Computed values

[TASK on r2SCAN geometries] AlAs (space group F-43m), coherent twin boundary on (111), a rotation twin, under 2% tensile biaxial strain in the plane, repeated every 36 Å (remark: not checked against measurements; a shift away from the gap comes only from the repetition): calculated narrowing of the energy gap Eg = -0.047 eV, ΔEv relative to the perfect crystal = -0.001 eV, conduction-band-edge shift with respect to the defect-free crystal, ΔE_CBM = 0.047 eV
[r2SCAN] GaN (space group P6_3mc, No. 186), (0001) intrinsic stacking fault with ...ABABCACA... stacking, biaxially stretched by 2% in the plane, recurring with a period of 51 Å (remark: not checked against measurements): calculated narrowing of the energy gap Eg = 0.060 eV, ΔEv relative to the perfect crystal = 0.015 eV, conduction-band-edge shift with respect to the defect-free crystal, ΔE_CBM = -0.045 eV